Fm-3m HgF2(100) on Cmc21 Ca3Ti2O7(100) by r2SCAN+rVV10 -> interface separation energy 1.84 J/m², smallest cross-interface atomic separation 2.10 angstrom, interface dipole 4.15 eV
film of monoclinic ScNbO₄ (110) on cubic Xe (110) by r2SCAN+rVV10 -> interface separation energy 0.130 J/m², smallest cross-interface atomic separation 3.47 angstrom, interface dipole 0.250 eV
film of cubic Ni₃Ge (100) on cubic SrTiO₃ (100) by r2SCAN+rVV10 (remark: this method failed a lab check: work of separation) -> interface separation energy 2.36 J/m²
film of hexagonal Mg (10-10) on orthorhombic Y₃Ge₅ (010) by r2SCAN+rVV10 -> interface separation energy 1.45 J/m², smallest cross-interface atomic separation 2.57 angstrom, ΔΦ (film relative to the substrate) 0.0460 eV